According to PET-OMat-S (machine-learned potential), tetragonal Cu2Co2N in P4/mmm, #123 has a Hill-averaged shear modulus GH of 64.09 GPa, a VRH Young's modulus of 170.9 GPa, a C11 of 291.2 GPa, a C12 of 88.06 GPa, a C13 of 123.8 GPa and a C33 of 286.6 GPa.